Computed values

## CHC overlayer on CoSi₂(110) with both Co and Si exposed, cell cross-section 1.21 nm^2
optB88-vdW//rev-vdW-DF2 results
remark: not checked against measurements; the surface itself rearranges; at best metastable in rev-vdW-DF2
average formation energy per adsorbed species at 9.9 per square nanometre, relative to CH₄ and H₂ in the gas phase: 3.71 eV

## one F atom replacing one O atom in a-InGaZnO₄, in place of an O atom that had two Ga neighbors at 1.85 and 1.86 Å and one Zn neighbor at 2.11 Å
hybrid DFT (HSE06) results
remark: a learned potential made the glass; not checked against measurements; one site in one model; includes a lasting rearrangement of the glass
Ec − ε(-/+): -0.01 eV

## trivalent Si center back-bonded to two Si atoms and one O atom near the Si(001)/Al₂O₃ interface, 0.6 Å into the Si from interface 2, the lower (001) face of Si against Al2O3, total charge 0, reaction: Si• + H2O → Si-OH + H
LC-ωPBE results
remark: one path at one site in one model; the molecule starts bonded to another atom; the released atom ends up bonded, not free; an end point may not be fully relaxed; not checked against measurements
energy of the initial state with respect to the neutral dangling bond plus free H₂O: -0.93 eV

## Ta2N (P-31m), Ni on Ta's site, rich limits set by the pure elements or spontaneous vacancies, ignoring other compounds
DFT (r2SCAN) results
remark: not checked against measurements
dissolution energy of Ni from bulk Ni (Ta-rich): 2.30 eV
dissolution energy of Ni from bulk Ni (N-rich): 0.76 eV

## Ge(001) 2×1 surface without co-adsorbates, reaction SiH2Cl* → SiH2* + Cl* (decomposition of an adsorbed fragment; the group's Cl moves to a surface Ge atom that is three or more bonds from its site, and its Si atom bonds to a surface Ge atom that is two bonds from its site) at the two atoms of one dimer (Ge-SiH2Cl and Ge-Cl), periodic surface cell, 2.56 nm²
rev-vdW-DF2//r2SCAN+rVV10 results
remark: not checked against measurements; a state with two lone dangling bonds may have a lower, spin-polarized form; other bonds change too
ΔE_rxn: 0.74 eV

## NiTaB (Cmcm), r2SCAN-relaxed structure, c < a < b
DFT (PBEsol) results
⟨vF⟩: 4.22 ×10⁵ m/s

## Al-doped rutile TiO₂ with 2 Al replacing Ti and 1 O vacancy per 16 formula units, lowest arrangement found, (110) film strained 50% of the way to the lattice of IrO2, space group Cm
DFT (PBEsol) results
remark: not checked against measurements; the rutile cell can't hold a distortion that may lower it; for one orientation of the dopants
strain energy referenced to the fully relaxed, stress-free cell: 39.9 meV per formula unit
½(σ11 + σ22) in the film plane (positive when tensile): 5.1 GPa
εin-plane imposed through the basal lattice constant (tensile strain positive): -1.17 %
in-plane misfit strain from the c lattice constant (tensile positive): 3.78 %

## gas-phase dissociation AlMe2(OPh) → AlMe(OPh) + CH3
r2SCAN-D4//ωB97X-D3(BJ) results
remark: not checked against measurements
D_0: 3.27 eV